Computed values

TiV5Sb2 (P-4m2), neutral Sb-on-Ti antisite, 32-atom cell, from the pure elements | rMS-RPBEl (remark: doubtful: it includes the strain energy of another functional's geometry) | E_form 2.48 eV